Simulation summary

formula	case	theory	remark	result
amorphous SiO2 with 4.1 F/nm²	ligand transfer F* + HCOOH → HCOO* + HF, which hands HCOO to a top Si atom (originally bonded to 3 O and 1 F), simulation cell with a 1.45 nm² cross-section parallel to the surface	transition-state theory on HSE06-D3(BJ)//r2SCAN+rVV10	r2SCAN+rVV10 missed its lab check on barriers; one patch of a glass that a learned potential made; the surface is metastable, as it has a lower form	log10 of the rate of crossing the barrier in s⁻¹ (from the gas at 1 Torr, per free site, 150 °C) -6.1; log10 of the rate of crossing the barrier in s⁻¹ (from the gas at 1 Torr, per free site, 250 °C) -4.8; log10 of the rate of crossing the barrier in s⁻¹ (from the gas at 1 Torr, per free site, 350 °C) -3.9; log10 of the rate constant of crossing the barrier in s⁻¹ (from the adsorbed state, 150 °C) -0.8; log10 of the rate constant of crossing the barrier in s⁻¹ (from the adsorbed state, 250 °C) 1.5; log10 of the rate constant of crossing the barrier in s⁻¹ (from the adsorbed state, 350 °C) 3.1
gas-phase dissociative electron attachment e⁻ + RhH(chd) → Rh(chd)⁻ + H	chd: 1,3-cyclohexadiene	CCSD(T)//ωB97X-D3(BJ)	not checked against measurements; some of this molecule's thresholds have a large triples correction	thermochemical threshold energy at 0 K 2.53 eV
amorphous oxide of In and Ga in the atomic ratio 2:1	O atom (bonded to 4 In; 3.08 Å from the defect) at an O vacancy holding one H (charge -1; as H on metal; the missing O was bonded to 2 In and 1 Ga; nearest metals Ga at 1.8 Å, In at 2.0 Å, In at 2.4 Å, In at 3.4 Å and In at 3.5 Å)	r²SCAN	such values missed their lab check; a learned potential made the glass; it may ionize in a larger cell; metals trap two of the electrons, and in HSE06 such forms are almost never as stable as charge +1; includes a lasting rearrangement of the glass	quadrupole coupling C_Q of ¹⁷O 1.95 MHz; field-gradient asymmetry η 0.85
freestanding polar orthorhombic (Pmn2_1) HfO2 (011) slab with 5 cation layers	indexed on a 3.4 × 5.1 × 3.8 Å cell, with 2 × (O replaced by 2 F) on each face per 43 Å² cell, faces named by its polarization as cut	r2SCAN+rVV10	not checked against measurements; the film left that phase as it relaxed, and what it became depends on the search; rough, as the bare film leaves this phase	energy change from the bare film (per O replaced by 2 F, taking up HF and giving off H2O, negative if favorable) -2.013 eV